Calculations on the point defect Sn_Ga in tetragonal GaSc2Zn (No. 123) (1 out of 8) with HSE06 hybrid DFT yield a substitutional energy of 0.17 eV. With r2SCAN+SOC, we obtain for the point defect Bi_Te in cubic Ag3Te4V (No. 215) (1 out of 16) (remark: doubtful: it includes the strain energy of another functional's geometry) a substitutional energy of 1.46 eV. With MS-PBEl, we obtain for the point defect Ti_Ca (4-fold site) in triclinic Ca5Pd2 (No. 2) (1 out of 20) (remark: doubtful: it includes the strain energy of another functional's geometry) a substitutional energy of 1.18 eV. Calculations on the point defect As_Si in monoclinic Pt3Si (1 out of 8) with vdW-DF3-opt1 (remark: doubtful: it includes the strain energy of another functional's geometry) yield a substitutional energy of 1.91 eV. Calculations on Au substituting for Ni in Co4NiAg3 (Pmm2) (1 in 4) with MACE-MPA-0 (machine-learned potential) yield a substitutional energy of -0.13 eV. With DFT-LDA, we obtain for the point defect Ge_P in trigonal F2O6P2Ti (No. 147) (1 out of 6) (remark: doubtful: it includes the strain energy of another functional's geometry) a substitutional energy of 4.77 eV. With HSE06 hybrid DFT, we obtain for I substituting for S (6-fold site) in BaHfS3 (Cmmm) (1 in 18) a substitutional energy of 1.51 eV. Calculations on As substituting for Ge in Hf3GeCN (P-3m1) (1 in 6) with r2SCAN meta-GGA yield a substitutional energy of -0.27 eV. Calculations on Si substituting for Ge (site 2 of 2) in HfGe3O8 (C2/m) (1 in 9) with PET-OMat-S (machine-learned potential) yield a substitutional energy of -2.70 eV. With optB88-vdW, we obtain for the point defect Al_Ga in hexagonal GaHf2Mn3 (No. 194) (1 out of 6) (remark: doubtful: it includes the strain energy of another functional's geometry) a substitutional energy of -0.10 eV. Calculations on the point defect Mo_Nb in cubic NbV2 (No. 227) (1 out of 8) with MACE-MPA-0 (machine-learned potential) yield a substitutional energy of 0.09 eV. Calculations on the point defect Pt_Ti (15-fold site) in hexagonal pentatitanium trisilicide (1 out of 20) with SevenNet-l3i5 (machine-learned potential) yield a substitutional energy of 0.13 eV. With r2SCAN meta-GGA, we obtain for the point defect Bi_In (11-fold site) in trigonal In3Ni2 (No. 164) (1 out of 18) a substitutional energy of 0.96 eV. With vdW-DF2, we obtain for the point defect La_Ba (10-fold site) in monoclinic barium iridate (BaIrO3) (No. 15) (1 out of 6) (remark: doubtful: it includes the strain energy of another functional's geometry) a substitutional energy of -1.61 eV. Calculations on Se substituting for I in SbSI (C2/m) (1 in 12) with HSE06+D3(BJ) (remark: doubtful: it includes the strain energy of another functional's geometry) yield a substitutional energy of 1.90 eV. With DFT (PBEsol), we obtain for Cr substituting for Ti in Ti2AlN (P63/mmc) (1 in 16) a substitutional energy of 1.80 eV. Calculations on the point defect Ir_Zn in wurtzstannite copper zinc germanium sulfide (1 out of 4) with vdW-DF-cx (remark: doubtful: it includes the strain energy of another functional's geometry) yield a substitutional energy of 3.03 eV. With r2SCAN+D3(BJ)-ATM, we obtain for the point defect W_Al in cubic aluminum phosphide (1 out of 27) (remark: doubtful: it includes the strain energy of another functional's geometry) a substitutional energy of 3.80 eV. With DFT (PBEsol), we obtain for the point defect Ta_Nb in trigonal Al3NbRu6Ti2 (No. 164) (1 out of 4) a substitutional energy of -0.30 eV. With rMS-RPBEl, we obtain for the point defect S_As in tetragonal ordered InAs0.5Sb0.5 (No. 129) (1 out of 8) (remark: doubtful: it includes the strain energy of another functional's geometry) a substitutional energy of -0.09 eV. With DFT (PBEsol), we obtain for substitutional vanadium on the Nb site (7-fold site) in tetragonal Nb5Se4 (No. 87) (1 out of 15) a substitutional energy of 0.32 eV. With HSE06 hybrid DFT, we obtain for Ga substituting for Ge in BaPd3Ge (Imma) (1 in 6) a substitutional energy of -0.05 eV. With DFT (PBEsol), we obtain for the point defect Ge_Si in trigonal BNi6Si2 (No. 157) (1 out of 6) a substitutional energy of 0.83 eV. Calculations on the point defect Pb_Mg in tetragonal MgNiSc2 (No. 123) (1 out of 8) with r2SCAN meta-GGA yield a substitutional energy of -1.27 eV.